First-principles data

| Crystal | Symmetry | Functional | Remark | ΔH_mix relative to In2Ge2O7 (Fd-3m) and Ga2Ge2O7 (Fd-3m) [meV per atom] |
|---|---|---|---|---|
| In3GaGe4O14 | R-3m | HSE06 | doubtful: the cell and its end members may not have kept one structure | -5.839 |